Computed values

amorphous Ga-Zn oxide (Ga:Zn = 1:1), Ga atom (with a share of the trapped electrons; neighbours O at 1.83, 1.90 and 1.91 Å; nearest metal Ga at 2.43 Å; 1.72 Å from the defect) at an O vacancy (charge 0; the missing O was bonded to 2 Ga and 1 Zn; nearest metals Ga at 1.2 Å, Ga at 1.7 Å, Zn at 2.7 Å, Ga at 3.1 Å and Zn at 3.3 Å) by r²SCAN (remark: not checked against measurements; a learned potential made the glass; with the core hole its sign may differ) → initial-state contribution to the Ga 1s binding energy shift from the average over Ga atoms in the defect-free film 0.12 eV, change in the atom's initial-state Ga 1s binding energy on introducing the defect 0.32 eV
amorphous indium gallium oxide with an atomic In:Ga ratio of 1:5, Ga atom (bonded to 4 O; 2.66 Å from the defect) at an O vacancy (charge +2; the missing O was bonded to 1 In and 2 Ga; nearest metals In at 1.9 Å, Ga at 2.0 Å, Ga at 2.6 Å, Ga at 2.7 Å and In at 3.3 Å) by r²SCAN (remark: not checked against measurements; a learned potential made the glass; includes a lasting rearrangement of the glass; without the cell's charged background, about 0.2 eV higher per unit of positive charge; with the core hole its sign may differ) → initial-state contribution to the Ga 1s binding energy shift from the average over Ga atoms in the defect-free film 0.40 eV, change in the atom's initial-state Ga 1s binding energy on introducing the defect 0.22 eV